First-principles data

| compound | space group | case | functional | computed target G0W0 bandgap for the scissors-shifted spectrum [eV] |
|---|---|---|---|---|
| BaMgAs2O7 | P21/c | gap: G0W0, wavelength: 205, thickness: 500 | G0W0 from r2SCAN | 7.00 |